Simulation summary

Calculations on the reaction Ti(CH3)Cl3* → TiCl3* + CH3* on Si-terminated C54-TiSi2(111) precovered with 8.8 Si per nm² (1.36 nm² cell) with rev-vdW-DF2 yield a Ti-C distance in the transition state (breaking bond) of 2.27 Å, a magnitude of the transition state's imaginary frequency (rigid slab) of 62 cm-1, a net Bader charge on the adsorbate in the transition state of -0.33 e and a zero-point correction to the forward barrier of 0.02 eV.